L21 Pd2ZrIn; PBEsol; magnetic moment: 0.00 μB/atom
LaGd15Cu16O48 (space group R32); HSE06 (remark: the magnetic order is undecided); magnetic moment: 0.09 μB/atom
CaSnGeO5 (space group P-1, No. 2); HSE06; magnetic moment: 0.00 μB/atom
La3Zn11 (space group Immm, No. 71); r²SCAN+rVV10; magnetic moment: 0.00 μB/atom
Hf3BN2 (space group Immm); PBEsol; magnetic moment: 0.00 μB/atom
Co2Al3 (space group P-3m1, No. 164); r²SCAN (remark: the magnetic order is undecided); magnetic moment: 0.20 μB/atom
MnNb2O6 (space group Pbcn, No. 60); HSE06; magnetic moment: 0.00 μB/atom
Zr26NbP27 (space group Fm-3m, No. 225); r²SCAN; magnetic moment: 0.00 μB/atom
Ba3Sb2O6 (space group P-1); HSE06; magnetic moment: 0.00 μB/atom
arsenolite (As4O6); r²SCAN; magnetic moment: 0.00 μB/atom
AgRu(SO4)2 (space group C2/m, No. 12); r²SCAN; magnetic moment: 0.00 μB/atom
Sr6In2O (space group Fm-3m, No. 225); r²SCAN; magnetic moment: 0.15 μB/atom
Ba2Cd (space group I4/mmm, No. 139); r²SCAN+rVV10; magnetic moment: 0.00 μB/atom
Hf3SiN (space group Cmcm); r²SCAN; magnetic moment: 0.00 μB/atom
Hf2Si (space group I4/mcm, No. 140); PBEsol; magnetic moment: 0.00 μB/atom
Mg8Cd8Te8Se7S (space group P1, No. 1); HSEsol; magnetic moment: 0.00 μB/atom
BiInS (space group C2/m); r²SCAN+rVV10; magnetic moment: 0.00 μB/atom
T2-MgAl2C2 (space group P-3m1); r²SCAN+rVV10; magnetic moment: 0.00 μB/atom
ScMoO4 (space group P-1, No. 2); PBE0; magnetic moment: 0.00 μB/atom
WAlGe (space group P3_212, No. 153); r²SCAN+rVV10; magnetic moment: 0.00 μB/atom
Ag3BiSe4 (space group C2/m, No. 12); r²SCAN; magnetic moment: 0.00 μB/atom
Yb2AlSi2 (space group P4/mbm); r²SCAN; magnetic moment: 0.00 μB/atom
Ag16Al15SbSe8S24 (space group P1, No. 1); HSE06; magnetic moment: 0.00 μB/atom
BaPd3Cu2 (space group P6/mmm, No. 191); r²SCAN; magnetic moment: 0.00 μB/atom